Simulation summary

- TiZr<sub>3</sub>As<sub>4</sub> [P3m1]: PBEsol+DMFT largest long-lived d-shell local moment in the paramagnetic state 0.092 μB, max. instantaneous d moment 1.616 μB, QP mass enhancement 1.074
- V4W [I4/m]: PBEsol+DMFT largest long-lived d-shell local moment in the paramagnetic state 0.264 μB, max. instantaneous d moment 1.885 μB, QP mass enhancement 1.275
- MoSe<sub>2</sub> [R-3m]: PBEsol+DMFT largest long-lived d-shell local moment in the paramagnetic state 0.092 μB, max. instantaneous d moment 1.796 μB, QP mass enhancement 1.119
- NiFeP [P-62m], at the lattice parameters of FeNiAs: PBEsol+DMFT largest long-lived d-shell local moment in the paramagnetic state 1.454 μB, max. instantaneous d moment 2.164 μB, QP mass enhancement 3.399
- PtCo<sub>4</sub>Fe [F-43m], at the lattice parameters of NbCo<sub>4</sub>Pt: PBEsol+DMFT largest long-lived d-shell local moment in the paramagnetic state 2.670 μB, max. instantaneous d moment 2.871 μB
- SnTaTi<sub>2</sub> [P4<sub>2</sub>/mmc]: PBEsol+DMFT largest long-lived d-shell local moment in the paramagnetic state 0.362 μB, max. instantaneous d moment 1.677 μB, QP mass enhancement 1.264
- Ni<sub>2</sub>PdPt<sub>2</sub>Fe<sub>2</sub> [C2/m], uniaxially strained by +0.5% along [001]: PBEsol+DMFT largest long-lived d-shell local moment in the paramagnetic state 2.573 μB, max. instantaneous d moment 2.805 μB
- NiCo<sub>4</sub>Rh<sub>3</sub> [Pm]: PBEsol+DMFT largest long-lived d-shell local moment in the paramagnetic state 0.907 μB, max. instantaneous d moment 1.701 μB, QP mass enhancement 2.076
- SnIn<sub>2</sub>Fe<sub>6</sub>Sb [P-6m2]: PBEsol+DMFT largest long-lived d-shell local moment in the paramagnetic state 2.284 μB, max. instantaneous d moment 2.583 μB
- infinite-layer CuSrO<sub>2</sub> [P4/mmm], uniaxially strained by +1.5% along [001]: PBEsol+DMFT largest long-lived d-shell local moment in the paramagnetic state 0.163 μB, max. instantaneous d moment 0.750 μB, QP mass enhancement 1.601
- CrO<sub>2</sub> [R3m], at the lattice parameters of MoO<sub>2</sub>: PBEsol+DMFT largest long-lived d-shell local moment in the paramagnetic state 0.375 μB, max. instantaneous d moment 1.883 μB, QP mass enhancement 1.841
- RuMnLaP<sub>2</sub> [C2]: PBEsol+DMFT largest long-lived d-shell local moment in the paramagnetic state 0.462 μB, max. instantaneous d moment 1.962 μB, QP mass enhancement 1.260
- Ni<sub>3</sub>ZnS<sub>4</sub> [P-43m]: PBEsol+DMFT largest long-lived d-shell local moment in the paramagnetic state 0.182 μB, max. instantaneous d moment 1.094 μB, QP mass enhancement 1.427
- Cu<sub>2</sub>La<sub>3</sub>O<sub>7</sub> [I4/mmm], at the lattice parameters of La<sub>3</sub>Pd<sub>2</sub>O<sub>7</sub>: PBEsol+DMFT largest long-lived d-shell local moment in the paramagnetic state 0.236 μB, max. instantaneous d moment 0.947 μB, QP mass enhancement 1.883
- Al<sub>2</sub>MoTa<sub>2</sub>W<sub>3</sub> [Pm]: PBEsol+DMFT largest long-lived d-shell local moment in the paramagnetic state 0.068 μB, max. instantaneous d moment 1.739 μB, QP mass enhancement 1.016
- GaTi<sub>2</sub>N [P6<sub>3</sub>/mmc]: PBEsol+DMFT largest long-lived d-shell local moment in the paramagnetic state 0.080 μB, max. instantaneous d moment 1.549 μB, QP mass enhancement 1.170
- Bi<sub>3</sub>CoMn [Cmmm], sheared by +3.6% between the [001] and [010] axes: PBEsol+DMFT largest long-lived d-shell local moment in the paramagnetic state 3.744 μB, max. instantaneous d moment 3.851 μB
- Ga<sub>2</sub>HfFeMn [I-4m2]: PBEsol+DMFT largest long-lived d-shell local moment in the paramagnetic state 2.686 μB, max. instantaneous d moment 3.076 μB
- CoNiCu3 [Imm2], +5.4% shear strain between [001] and [010]: PBEsol+DMFT largest long-lived d-shell local moment in the paramagnetic state 1.210 μB, max. instantaneous d moment 1.675 μB, QP mass enhancement 3.183
- MnHfC [P-62m], (0001) biaxial strain, ε = -1.6%: PBEsol+DMFT largest long-lived d-shell local moment in the paramagnetic state 0.370 μB, max. instantaneous d moment 1.851 μB, QP mass enhancement 1.380
- BiNi<sub>6</sub>Cr [P4/mmm]: PBEsol+DMFT largest long-lived d-shell local moment in the paramagnetic state 2.991 μB, max. instantaneous d moment 3.389 μB
- ZrVCrN<sub>3</sub> [P3m1], (0001) biaxial strain, ε = -0.75%: PBEsol+DMFT largest long-lived d-shell local moment in the paramagnetic state 2.350 μB, max. instantaneous d moment 2.717 μB
- RuMnGdGe<sub>2</sub> [I-4m2], (001) biaxial strain, ε = +3%: PBEsol+DMFT largest long-lived d-shell local moment in the paramagnetic state 2.698 μB, max. instantaneous d moment 3.067 μB
- Tl<sub>6</sub>Co<sub>5</sub>Mn [Cmmm]: PBEsol+DMFT largest long-lived d-shell local moment in the paramagnetic state 3.395 μB, max. instantaneous d moment 3.550 μB